HSE06 predicts that electron carriers in Pb2TmSbO6 (R-3) has a Seebeck coefficient (1e+18 cm⁻³ doping, 600 K) of -569 μV/K, a Seebeck coefficient (1e+19 cm⁻³ doping, 600 K) of -372 μV/K, a Seebeck coefficient (1e+20 cm⁻³ doping, 600 K) of -185 μV/K and a Seebeck coefficient (1e+21 cm⁻³ doping, 600 K) of -57 μV/K. r2SCAN + SOC predicts that electron carriers in Ba2Nb2O7 (Cmc21) has a Seebeck coefficient (1e+18 cm⁻³ doping, 600 K) of -670 μV/K, a Seebeck coefficient (1e+19 cm⁻³ doping, 600 K) of -472 μV/K, a Seebeck coefficient (1e+20 cm⁻³ doping, 600 K) of -280 μV/K and a Seebeck coefficient (1e+21 cm⁻³ doping, 600 K) of -120 μV/K. r2SCAN + SOC gives electron carriers in BaBOF3 (P21/c) a Seebeck coefficient (1e+18 cm⁻³ doping, 600 K) of -533 μV/K, a Seebeck coefficient (1e+19 cm⁻³ doping, 600 K) of -339 μV/K, a Seebeck coefficient (1e+20 cm⁻³ doping, 600 K) of -175 μV/K and a Seebeck coefficient (1e+21 cm⁻³ doping, 600 K) of -106 μV/K. r2SCAN + SOC predicts that electron carriers in BaSrMg2F8 (I-4) has a Seebeck coefficient (1e+18 cm⁻³ doping, 600 K) of -503 μV/K, a Seebeck coefficient (1e+19 cm⁻³ doping, 600 K) of -307 μV/K and a Seebeck coefficient (1e+20 cm⁻³ doping, 600 K) of -130 μV/K.